First-principles data

With HSE06, we obtain for Mg4BaSiAs2 in No. 166 a calculated smallest direct band-gap energy Eg,dir of 1.77 eV.

With HSE06, we obtain for Hf2CdBaSe6 in No. 162 a calculated smallest direct band-gap energy Eg,dir of 2.13 eV.

Calculations on Bi3SeS2I3 in No. 185 with r2SCAN+D4 yield a calculated smallest direct band-gap energy Eg,dir of 2.14 eV.

With HSE06, we obtain for Li2SiO3 in Cc a calculated smallest direct band-gap energy Eg,dir of 7.27 eV.

With r2SCAN+rVV10, we obtain for AgHgBr3 in Cc a calculated smallest direct band-gap energy Eg,dir of 1.65 eV.

Calculations on Li3CuTiS4 in P63mc with HSE06 yield a calculated smallest direct band-gap energy Eg,dir of 2.42 eV.

With r2SCAN+U, we obtain for MnCoBi2O6 in No. 146 a calculated smallest direct band-gap energy Eg,dir of 1.34 eV.

Calculations on KZnScTe3 in Cmcm with HSE06 yield a calculated smallest direct band-gap energy Eg,dir of 1.77 eV.

With HSE06, we obtain for ordered Sc0.5Al0.5N in No. 156 a calculated smallest direct band-gap energy Eg,dir of 4.63 eV, a mass density of 3.70 g/cc and a decomposition energy (negative if stable) of 217 meV atom⁻¹.

Calculations on Cs2KCeI6 in Fm-3m with r2SCAN+U yield a calculated smallest direct band-gap energy Eg,dir of 2.10 eV.

With r2SCAN+U, we obtain for CrAg2O4 in No. 122 a calculated smallest direct band-gap energy Eg,dir of 1.63 eV.

With PBE, we obtain for PdK2O3 in No. 12 a calculated smallest direct band-gap energy Eg,dir of 0.63 eV.